First-principles data

DFT-HSE06 run on aluminium antimonide, (110)-oriented surface, film thickness 6.6 Å finished: EA = 4.75 eV [experiment: electron affinity 3.65 eV (single crystal, (110) face, photoelectric threshold minus gap)]
DFT-r2SCAN run on ordered Ge₀.₅Si₀.₅O₂ [P4̄2₁m], (100)-oriented surface, film thickness 8.6 Å finished: EA = 5.21 eV
DFT-PBEsol run on K₂MgH₂F₂ [I4/mmm], (001)-oriented surface, film thickness 13.3 Å finished: EA = 0.69 eV
DFT (LDA) run on rock-salt sodium fluoride, (001)-oriented surface, film thickness 6.8 Å finished: EA = 1.25 eV
DFT (LDA) run on α-SnO [P4/nmm], sheet, 2 layers finished: EA = 3.84 eV [experiment: SnO (P4/nmm): electron affinity 3.8 eV (printed film about 4 nm thick, UPS)]
DFT-r2SCAN run on Hf₂TiSnS₈ [Cm], freestanding sheet, 2-layer stack (remark: doubtful) finished: EA = 5.83 eV
DFT-PBE run on AlInN2 [R3m], (11-20) surface, 6.6 Å film finished: EA = 4.22 eV
SCAN run on rock-salt lead(II) selenide, (001)-oriented surface, film thickness 12.4 Å finished: EA = 3.48 eV [experiment: PbSe (Fm-3m): electron affinity 4.2 eV]
DFT-PBE run on ferroelectric LN, (112̄0)-oriented surface, film thickness 10.4 Å finished: EA = 3.52 eV [experiment: LiNbO3 (R3c): electron affinity 1.5 eV]
PBE+D3(BJ) run on In₂AlPSb₂ [Cm], (010)-oriented surface, film thickness 4.4 Å finished: EA = 3.59 eV
DFT-r2SCAN run on ordered GaTe₀.₅Se₀.₅ [R3m], freestanding sheet, 3-layer stack (remark: doubtful) finished: EA = 3.71 eV
DFT-PBE run on Ge₂N₂O, (110) slab, roughly 9 Å in thickness, outermost N sites occupied by Sb finished: EA = 4.39 eV